Calculated properties

- Chevrel phase InMo<sub>6</sub>S<sub>8</sub>: r²SCAN+rVV10 energy width of the hyperbolic regime 0.00 eV, chroma in the L*a*b* color space 3, L* value 71, redness (a*) 3, b* 0.00, smallest eigenvalue of the plasma frequency tensor 1.44 eV
- ZrNBr (No. 59): G0W0 from r²SCAN minimum direct gap from r²SCAN-based G₀W₀ 3.08 eV, ΔE<sub>g</sub> (direct minus fundamental, G0W0 from r²SCAN) 0.00 eV
- NaAl<sub>5</sub>Ti<sub>2</sub>O<sub>12</sub> (No. 55): r²SCAN heat of formation -3.23 eV atom⁻¹
- Li<sub>2</sub>TlInO<sub>4</sub> (No. 119): r²SCAN, of the electrons alone index of refraction 2.222, optical birefringence 0.087